Calculated properties

r²SCAN gives Mn$_{13}$Fe$_{3}$ [#38] a density of 6.79 g/cm³, an energy above competing phases of 45 meV/atom, a cohesive energy of 3.45 eV/atom and a states at Fermi level of 0.65 per eV per atom.
r²SCAN predicts that SrPdCu [Imma] has a formation energy of -0.36 eV per atom.
RPBE gives the (311) L21 Fe$_{2}$TiGa surface an adsorption energy of H by RPBE of -0.63 eV, an adsorption energy of CH3 by RPBE of 0.57 eV and an adsorption energy of H less that of CH3 by RPBE of -1.20 eV.
r²SCAN predicts that the (102) BaCdO$_{2}$ surface [#62] has a surface energy of 0.83 J/m².
r²SCAN gives Ta$_{2}$Be$_{3}$Al [#194] a magnetic moment of 0.00 μB per atom.
r²SCAN predicts that V4AlC3 MAX phase [P63/mmc] has a formation energy of -0.61 eV per atom.
r2SCAN+rVV10 gives a neutral Se vacancy in CsBiMgSe3 [P21/m] a change of the net moment by a vacancy of 0.00 μB.
r²SCAN predicts that the (110) Ga$_{2}$TeS$_{2}$ surface [#109] (remark: on (110), C next to Ga, H to S) has an energy of CH4's fragments side by side in r2SCAN of 0.13 eV.
PBEsol gives BaW31 [Fm-3m] a formation energy of 0.20 eV per atom.
In experiments on BiFeO3 (perovskite), the saturation moment per atom is 0.01 μB (in a saturating field, 5 K, weak ferromagnetism of canted antiferromagnet, epitaxial film, SQUID magnetometry). HSE06 gives rhombohedral BiFeO3 [R3c] a magnetic moment of 0.00 μB per atom.
HSE06 gives BiGa$_{2}$Se$_{4}$ [#126] a calculated least direct gap of 2.86 eV.
r²SCAN gives a neutral N vacancy defect in Ta$_{2}$N [#129] a change of the net moment by a vacancy of 0.00 μB.
PBEsol gives beta-YAl$_{3}$ a bulk modulus of 78 GPa.
r²SCAN predicts that ScRh$_{7}$ [#225] has a phonon-limited resistivity at 300 K along the best direction in r2SCAN of 8.98 μΩ cm, a ratio of the highest to the lowest resistivity by direction in r2SCAN of 1.00, a phonon-limited resistivity at 77 K by Ziman's formula in r2SCAN of 1.18 μΩ cm, a rise of the phonon-limited resistivity with temperature at 300 K in r2SCAN of 0.369 % per K, a Drude lifetime of the electrons at 300 K in r2SCAN of 11.3 fs and a plasma energy in r2SCAN of 6.95 eV.
r²SCAN gives the (10-11) CaBe$_{2}$N$_{2}$ surface [#164] a surface energy of 0.63 J/m².
Experiment gives CaO (phase not stated) an electron mass of 0.68 m_e (700 to 800 K, polaron, Hall mobility). r2SCAN+rVV10 predicts that B1 CaO has a density-of-states mass of the electrons of 1.32 mₑ, a density-of-states mass of the holes of 3.41 mₑ, an electrons' least distance to the next band, among the states near their edge of 4.54 eV, an electron mass in the lightest direction of 0.57 mₑ, an electron mass in the heaviest direction of 0.57 mₑ and a distance from the electrons' edge to the other spin's of 0.00 eV.